Task: estimate the rev-vdW-DF2 result for dissociation of adsorbed cyclo[CCHCHCH(O)CHCH] into cyclo[CCCHCH(O)CHCH]* and H* on Ru(10-15) (remark: not checked against measurements).
Answer: energy change of the surface reaction, each species adsorbed on its own -0.09 eV

Q: What does rev-vdW-DF2//r2SCAN+rVV10 give for the reaction Ge2H6(g) → GeH3* + GeH3* (dissociative adsorption; GeH3 goes to the Si atom and GeH3 to the Ge atom) at the two atoms of one dimer (bare Si and bare Ge) on strained Si0.5Ge0.5(001)-(2×1):H, lattice-matched in plane to Si (−2.0%), with the reaction site excluded from the H coverage (2.36 nm² cell) (remark: not checked against measurements; one random arrangement of the alloy; other bonds change too; the product isn't quite the equation's)?
A: The reaction energy relative to the separated reactants is -0.80 eV.

Q: What does r2SCAN+rVV10 give for the reaction [C4H9O3P]H* + Hf(NMe2)4 → [C4H9O3P]Hf(NMe2)3* + HNMe2 (Hf(NMe2)4 = tetrakis(dimethylamido)hafnium) at a full inhibitor layer of butylphosphonic acid (bound by BuPO3H2 + OH* → PC4H10O3* + H2O; 0.7 per nm²) on methylated a-SiO2 representing SiOCH, with surface densities of 2.8 nm⁻² for Si-CH3 and 1.4 nm⁻² for OH (1.45 nm² cell) (remark: not checked against measurements; one patch of a glass that a learned potential made; the slab may have a lower form)?
A: The reaction energy from the separated reactants to the adsorbed products is -2.59 eV and the reaction energy to the fully separated products, referenced to the separated reactants is -1.74 eV.

Task: estimate the RPBE//rev-vdW-DF2 result for the decomposition of surface-bound H2O2 to surface-bound OOH and hydrogen adatom on Rh(111) (remark: not checked against measurements; a bond is so stretched that an adsorbate may be little more than its pieces).
Answer: energy change of the surface reaction, each species adsorbed on its own -0.10 eV

Task: estimate the optB88-vdW//rev-vdW-DF2 result for the decomposition of surface-bound CH3NCH2O to surface-bound CH3NCHO and hydrogen adatom on Cu(111) (remark: not checked against measurements).
Answer: energy change of the surface reaction, each species adsorbed on its own -0.72 eV

Q: What does r2SCAN+rVV10 give for the reaction MoCp2H2 → MoH(C5H5)2* + H* (MoCp2H2 = bis(cyclopentadienyl)dihydridomolybdenum) at a full inhibitor layer of (dimethylamino)trimethylsilane (bound by SiMe3(NMe2) → SiC5H14N* + ½ H2; 2.0 per nm²), less one molecule per cell, on bare W(110) (1.48 nm² cell) (remark: not checked against measurements)?
A: The reaction energy from the separated reactants to the adsorbed products is -4.20 eV.

Q: What does rev-vdW-DF2//r2SCAN+rVV10 give for the reaction C6H11* + H2 → C6H12 + H* at a full inhibitor layer of 3-hexyne (bound by hexyne + H* → C6H11*; 2.5 per nm²) on amorphous HfO2 with 6.7 OH per nm² (1.19 nm² cell) (remark: r2SCAN+rVV10 missed its lab check on layers' densities and losses; one patch of a glass that a learned potential made)?
A: The reaction energy to the fully separated products, referenced to the separated reactants is -0.28 eV.

Q: What does rev-vdW-DF2 give for the decomposition of surface-bound CH3 to surface-bound CH2 and hydrogen adatom on Mo(111) (remark: not checked against measurements)?
A: The energy change of the surface reaction, each species adsorbed on its own is -0.08 eV.